Simulation summary

Within r2SCAN+rVV10, the reaction N-H* + HfCl4 → N-HfCl3* + HCl (first ligand exchange) on θ-TaN(0001), with a full layer of NH in the places of the next N (in-plane supercell area 0.89 nm²) is found to have a length of the new Hf-N bond in the product of 2.08 Å.
Within r2SCAN+rVV10, the reaction N-H* + HfCl4 → N-HfCl3* + HCl (first ligand exchange) on amorphous Si3N4 with 4.3 NH2 and 4.3 NH per nm² (in-plane supercell area 1.16 nm²) (remark: its edge-sharing tetrahedra may be unusually reactive; one patch of a glass that a learned potential made) is found to have a length of the new Hf-N bond in the product of 2.04 Å.
Within r2SCAN+rVV10, the reaction N-H* + HfCp(OMe)3 → N-Hf(OMe)3* + CpH (HfCp(OMe)3 = (cyclopentadienyl)trimethoxohafnium) on AlN(0001), with NH2 on three in four of the top Al atoms and NH3 on the rest (1.00 nm² cell) (remark: the polar slab has an unscreened field) is found to have a length of the new Hf-N bond in the product of 2.26 Å.
Within r2SCAN+rVV10, the reaction N-H* + HfCp(NMe2)3 → N-Hf(C5H5)(NMe2)2* + HNMe2 (HfCp(NMe2)3 = (cyclopentadienyl)tris(dimethylamido)hafnium) on NH2/OH/NH-terminated amorphous Si2N2O (1.7, 3.4 and 3.4 groups/nm², respectively) (in-plane cell area 1.18 nm²) (remark: its edge-sharing tetrahedra may be unusually reactive; one patch of a glass that a learned potential made; the slab has a lower form) is found to have a length of the new Hf-N bond in the product of 2.07 Å.